{"formula": "Au3GeS4", "sg": "Pmn2_1", "xc": "LDA", "near-Fermi-level density of states (DOS, window half-width ≈ 0.4 eV) [states/eV per atom]": 0.478}
{"formula": "Ag3ZrSe4", "sg": "Pc", "xc": "vdW-DF3-opt1", "near-Fermi-level density of states (DOS, window half-width ≈ 0.4 eV) [states/eV per atom]": 0.399}
{"formula": "ordered Hf0.75Zr0.25Sb0.5As0.5", "sg": "P-3m1", "case": "P-3m1-type order, 20% pairs of dissimilar atoms", "xc": "GGA-PBEsol", "near-Fermi-level density of states (DOS, window half-width ≈ 0.4 eV) [states/eV per atom]": 0.269, "energy relative to the ordered P3m1 structure [meV/atom]": 0.025}
{"formula": "CeIrCoSi2", "sg": "F222", "xc": "GGA-PBEsol", "remark": "doubtful", "near-Fermi-level density of states (DOS, window half-width ≈ 0.4 eV) [states/eV per atom]": 1.608}
{"formula": "Nb8Mo6FeNi", "sg": "Fmmm", "case": "under an applied pressure of 9 GPa", "xc": "r²SCAN", "near-Fermi-level density of states (DOS, window half-width ≈ 0.4 eV) [states/eV per atom]": 0.716}
{"formula": "Nb6Co7 mu phase", "xc": "r2SCAN+SOC", "near-Fermi-level density of states (DOS, window half-width ≈ 0.4 eV) [states/eV per atom]": 1.008, "maximum local spin moment [Bohr magnetons]": 1.820, "maximum absolute local orbital moment [Bohr magnetons]": 0.096}
{"formula": "CdAg3", "sg": "Pnma", "xc": "r²SCAN", "near-Fermi-level density of states (DOS, window half-width ≈ 0.4 eV) [states/eV per atom]": 0.270, "energy difference ΔE with respect to the Pm-3m phase [meV/atom]": 8.86}
{"formula": "TiRhP", "sg": "Pnma", "case": "on the lattice of ZrRhP", "xc": "LDA", "near-Fermi-level density of states (DOS, window half-width ≈ 0.4 eV) [states/eV per atom]": 0.513}
{"formula": "Ti2Co2SiGe", "sg": "P21/m", "case": "at 8 GPa", "xc": "GAM", "near-Fermi-level density of states (DOS, window half-width ≈ 0.4 eV) [states/eV per atom]": 0.804}
{"formula": "V3WTi2C6", "sg": "C2/m", "xc": "TASK", "near-Fermi-level density of states (DOS, window half-width ≈ 0.4 eV) [states/eV per atom]": 0.390}
{"formula": "NbAu6Ni", "sg": "P4/mmm", "xc": "WC", "near-Fermi-level density of states (DOS, window half-width ≈ 0.4 eV) [states/eV per atom]": 1.274}
{"formula": "Ba2CoB2O6", "sg": "R-3m", "case": "ε_biax = +3.6% in the (0001) plane", "xc": "mBEEF", "remark": "doubtful: the average over energy may be far from the value at the Fermi level itself, and can even change the other way", "near-Fermi-level density of states (DOS, window half-width ≈ 0.4 eV) [states/eV per atom]": 0.253}
{"formula": "Cu7Fe", "sg": "I4/mmm", "xc": "optB88-vdW", "near-Fermi-level density of states (DOS, window half-width ≈ 0.4 eV) [states/eV per atom]": 0.671, "maximum local spin moment [Bohr magnetons]": 2.498}
{"formula": "Sb2AsTe", "sg": "C2/m", "case": "P2/m-type order, 50% pairs of dissimilar atoms", "xc": "r²SCAN", "remark": "doubtful: a label or description may not fit the structure that was computed", "near-Fermi-level density of states (DOS, window half-width ≈ 0.4 eV) [states/eV per atom]": 0.560, "energy relative to the ordered R-3m structure [meV/atom]": 1.049}
{"formula": "Ir3RuO8", "sg": "Immm", "xc": "LAK", "near-Fermi-level density of states (DOS, window half-width ≈ 0.4 eV) [states/eV per atom]": 0.457}
{"formula": "AuCu3-type YTl3", "sg": "Pm-3m", "case": "in the unit cell of UTl3", "xc": "r2SCAN-L", "near-Fermi-level density of states (DOS, window half-width ≈ 0.4 eV) [states/eV per atom]": 0.507}
{"formula": "Mn2IrO4", "sg": "Cmmm", "xc": "r²SCAN", "near-Fermi-level density of states (DOS, window half-width ≈ 0.4 eV) [states/eV per atom]": 0.322, "spin polarization P close to the Fermi level [%]": 74.98, "maximum local spin moment [Bohr magnetons]": 4.069}
{"formula": "ScCo2C", "sg": "P6_222", "xc": "LDA", "near-Fermi-level density of states (DOS, window half-width ≈ 0.4 eV) [states/eV per atom]": 0.894}
{"formula": "SiP2", "sg": "Pa-3", "case": "in the unit cell of GeP2", "xc": "GGA-PBEsol", "near-Fermi-level density of states (DOS, window half-width ≈ 0.4 eV) [states/eV per atom]": 0.162}
{"formula": "Nb6Fe7", "sg": "R-3m", "case": "under an applied pressure of 2 GPa", "xc": "GGA-PBEsol", "near-Fermi-level density of states (DOS, window half-width ≈ 0.4 eV) [states/eV per atom]": 1.196, "spin polarization P close to the Fermi level [%]": -7.27, "maximum local spin moment [Bohr magnetons]": 1.205}
{"formula": "ZrPtS4", "sg": "I4_1md", "xc": "GFN1-xTB (tight binding)", "near-Fermi-level density of states (DOS, window half-width ≈ 0.4 eV) [states/eV per atom]": 0.528}
{"formula": "AgAuAl", "sg": "Amm2", "xc": "r²SCAN", "near-Fermi-level density of states (DOS, window half-width ≈ 0.4 eV) [states/eV per atom]": 0.231, "energy relative to the ordered Fmm2 structure [meV/atom]": 7.927}
{"formula": "ordered MoPtS2.5Te1.5", "sg": "P3m1", "xc": "rVV10", "near-Fermi-level density of states (DOS, window half-width ≈ 0.4 eV) [states/eV per atom]": 0.505}
{"formula": "ordered MoReS2.5Te0.5Se", "sg": "Pm", "case": "uniaxial strain ∥ [100]: +1.5%", "xc": "LDA", "near-Fermi-level density of states (DOS, window half-width ≈ 0.4 eV) [states/eV per atom]": 0.441}